First-principles data

When the ionizing electron–MoF2(OH) collision producing MoF2 + OH⁺ + 2e in the gas phase is calculated with CCSD(T)//ωB97X-D3(BJ) (remark: not checked against measurements), the reaction threshold energy from thermochemistry at 0 K is 17.37 eV. When RuO4 adsorbed on a full inhibitor layer of bis(dimethylamino)dimethylsilane (bound by SiMe2(NMe2)2 → SiC6H17N2* + ½ H2; 1.9 per nm²), less one molecule per cell, on Ru(0001) (clean surface) (surface cell area 1.57 nm², p = 10 Pa) is calculated with transition-state theory on r²SCAN+rVV10 (remark: not checked against measurements; with estimated vibrations), the common logarithm of the fraction of sites occupied by the intact molecule at equilibrium at 250 °C, disregarding reactions is 0.0. When the ionizing collision of an electron with a free Hf(CF3)Cl3 molecule producing Hf(CF3)Cl2 + Cl⁺ + 2e is calculated with PBE0-D3(BJ)//ωB97X-D3(BJ) (remark: not checked against measurements), the reaction threshold energy from thermochemistry at 0 K is 18.33 eV. We ran r²SCAN+rVV10 on AlMe2Cl adsorbed on hydroxylated β-Ga2O3(010), with 5.8 terminal OH and 5.8 bridging OH per nm² (coverage 0.73 per nm², intact) and found that its net QTAIM charge of the adsorbate is 0.09 e and its change in vacuum level on adsorption is 0.63 eV. When the gas-phase protolysis Ru(C2H5)Cp(CO)2 + HCOOH → Ru(HCOO)Cp(CO)2 + C2H6 is calculated with transition-state theory with Eckart tunneling on PW6B95-D3(BJ)//ωB97X-D3(BJ) (remark: the same calculation in ωB97M-V missed its lab check on rates; one step's saddle wasn't found in DFT), the decadic logarithm of the reaction rate constant in cm³ per molecule per second at 100 °C in the high-pressure limit is -29.8, the decadic logarithm of the reaction rate constant in cm³ per molecule per second at 200 °C in the high-pressure limit is -26.7, the decadic logarithm of the reaction rate constant in cm³ per molecule per second at 300 °C in the high-pressure limit is -24.6 and the decadic logarithm of the reaction rate constant in cm³ per molecule per second at 400 °C in the high-pressure limit is -23.1. We ran HSE06 on a nearest-neighbor B_Mg–H_i pair in MgO (magnesium oxide) (ground-state structure at each charge state q) (remark: not checked against measurements) and found that its (2+/0) level relative to the valence band maximum is 3.32 eV, its pressure dependence of the (+2/0) level above EV, d(ET − EV)/dP is -8 meV/GPa and its pressure derivative of the (+2/0) level depth below the conduction-band minimum is 72 meV/GPa. When a Si vacancy near the interface of pseudomorphic Si0.75Ge0.25 on Si(001) (4.8 Å into the Si0.75Ge0.25 from interface 1, at a site bonded to 4 Si) is calculated with r²SCAN (remark: one site in one model; a nearby site is lower; a lower state of another sort isn't counted; includes a wider rearrangement of the stack; the same calculation in HSE06 missed its lab check), the defect effective U parameter centered on charge state -1 is 0.23 eV. When the reaction SiBrCl* → SiBr* + Cl* on Si-terminated HfSi(210) (axes b < c < a) is calculated with harmonic transition-state theory on r²SCAN+rVV10//rev-vdW-DF2 (remark: the same calculation in rev-vdW-DF2 missed its lab check on barriers), the log10(kf/s⁻¹) at 200 °C is 11.0, the log10(kf/s⁻¹) at 300 °C is 11.3, the log10(kf/s⁻¹) at 400 °C is 11.5 and the log10(k_rev/s⁻¹) at 300 °C, per site at unit coverages is 8.6. When a nearest-neighbor Vac_Si–Vac_Si pair in Si (silicon) (N↑ − N↓ equivalent to 1 μB at q = -1 and 0 μB at q = -2) is calculated with DD-r²SCAN (remark: the spin is unsure; may be a broken-symmetry spin state; such values missed their lab check), the reorganization energy in charge state -1, from the optimized geometry of charge state -2 is 0.15 eV, the Huang–Rhys S of the final charge state -1 after a vertical transition at the geometry of charge state -2 is 12, the energy of the effective phonon mode at charge -1, 1D configuration coordinate for the -1/-2 transition is 12 meV, the reorganization energy in charge state -2, from the optimized geometry of charge state -1 is 0.18 eV, the Huang–Rhys S of the final charge state -2 after a vertical transition at the geometry of charge state -1 is 13 and the energy of the effective phonon mode at charge -2, 1D configuration coordinate for the -1/-2 transition is 14 meV. When Ge at the Σ9 symmetric tilt grain boundary with [1-10] tilt axis and (221) habit plane in fcc Cu (1 solute atom per 0.77 nm²) is calculated with r²SCAN (remark: this method missed its lab check), the ΔE_seg for the most stable segregation site, bulk Cu substitutional reference (negative = attractive) is -0.25 eV. We ran r²SCAN on an O atom (bonded to 1 In, 1 Ga and 1 Zn at 1.88 to 2.15 Å) in a-InGaZnO (In:Ga:Zn = 5:1:6) (quenched sample no. 4, free of defects) (remark: such values missed their lab check; a learned potential made the glass; the sign means little, as η is near 1) and found that its NQCC C_Q for ¹⁷O is 4.59 MHz and its ηQ is 0.95. When a Zn atom (bonded to 3 O; to 5 O without the defect; 2.45 Å from the defect) at an O vacancy (charge +2; the missing O was bonded to 1 In and 3 Zn; nearest metals Zn at 2.2 Å, In at 2.2 Å, Zn at 2.4 Å, Zn at 2.5 Å and Zn at 3.3 Å) in InGaZnO4 (amorphous) is calculated with LAK on r²SCAN geometries (remark: such values missed their lab check; a learned potential made the glass), the electric quadrupole interaction constant C_Q(⁶⁷Zn) is 52.8 MHz. When ZnMe2 adsorbed on bare RuAl(110) (non-dissociative adsorption, θ = 1.00 nm⁻²) is calculated with r²SCAN+rVV10 (remark: at best metastable, as a reacted form is lower in r2SCAN+rVV10), the minimum Zn-Ru distance between adsorbate Zn and surface Ru is 2.50 Å and the maximum change in Zn–C bond length upon adsorption is 0.080 Å. We ran LC-ωPBE-D3(BJ)/SMD//B3LYP-D4 on H3PO4-facilitated water attack on cluster-modeled SiO2 (Si(OSiH3)F2-OSiH3) with Si-O bond rupture in an aqueous medium (3 additional explicit water molecules, 1 M etchant, associative mechanism) (remark: this method missed its lab check; in ωB97M-V/SMD it lies below a neighboring minimum, so is no barrier from that side) and found that its ΔG‡(TS2, H transfer) measured from the separated reactants at 25 °C is 42.0 kJ/mol, its ΔG‡ for H transfer via TS3 measured from the separated reactants at 25 °C is 39.8 kJ/mol and its TS4 Gibbs energy ΔG referenced to the separate reactants at 25 °C (Si–O bond rupture) is 56.4 kJ/mol. We ran optB88-vdW//rev-vdW-DF2 on the reaction CNC(CH3)(O)NC* → CH3C(O)NC* + CN* on Ni(111) (remark: not checked against measurements) and found that its reaction energy with each species adsorbed separately is -0.74 eV. We ran HSE06 on r²SCAN geometries on an O atom (bonded to 1 Ga and 3 Zn; 2.76 Å from the defect) at interstitial H (charge -1; as a hydroxyl; nearest metals Ga at 2.3 Å, Zn at 2.4 Å, Ga at 2.7 Å, Ga at 2.8 Å and Zn at 2.9 Å) in amorphous Ga-Zn mixed oxide with a molar Ga-to-Zn ratio of 1:2 (remark: such values missed their lab check; a learned potential made the glass; metals trap two of the electrons, and in HSE06 such forms are almost never as stable as charge +1) and found that its NQCC C_Q for ¹⁷O is 2.07 MHz.